Computed values

r2SCAN gives Cr8Mn (I4/mmm, No. 139) a net magnetic moment μ of 0.00 μB per atom.
r2SCAN predicts that MgAl2SiC3 (P63mc, No. 186) has a net magnetic moment μ of 0.00 μB per atom.
r2SCAN gives BaYRu4As4 (P4/mmm, No. 123) a net magnetic moment μ of 0.00 μB per atom.
PBEsol predicts that Mg2Co2NiSi (Cmcm, No. 63) has a net magnetic moment μ of 0.00 μB per atom.
HSE06+D3 predicts that BaSrCuScO3Se (P4/nmm, No. 129) has a net magnetic moment μ of 0.00 μB per atom.
r2SCAN predicts that Ba4PoO6 (R-3c, No. 167) has a net magnetic moment μ of 0.00 μB per atom.
r2SCAN+U+rVV10 predicts that MnMoTeO6 (P21212, No. 18) has a net magnetic moment μ of 0.00 μB per atom.
r2SCAN+rVV10 gives Zr8P3S9 (R-3m, No. 166) a net magnetic moment μ of 0.00 μB per atom.
r2SCAN gives ScFeGa5 (P4/mmm, No. 123) a net magnetic moment μ of 0.00 μB per atom.
r2SCAN gives MnB13C (Ima2, No. 46) a net magnetic moment μ of 0.00 μB per atom.
r2SCAN predicts that Ti3N2Cl2 (R-3m) has a net magnetic moment μ of 0.00 μB per atom.
r2SCAN gives Lu3Hf2N5 (R-3m, No. 166) a net magnetic moment μ of 0.00 μB per atom.